At the PET-OMat-S (machine-learned potential) level, In<sub>5</sub>Mg<sub>3</sub>Pd<sub>4</sub> (space group P-43m) (remark: without LO-TO splitting) shows a highest optical phonon frequency at Γ of 202 cm^-1.